Formula; System; Theory; Remark; Transition level below conduction band (+1/-1) [eV]; Transition level below conduction band (+1/-1, after any downhill hop at each charge) [eV]
an O vacancy holding one H in amorphous InGaZnO4; mean over 4 sites with 3 In + 1 Zn around the site; DFT-HSE06; "a learned potential made the glass; not checked against measurements; the RPA puts such levels lower in energy; leaves out sites that trap nothing; some of its traps are shallow in r2SCAN, and may ionise in a larger cell"; -0.64; -0.80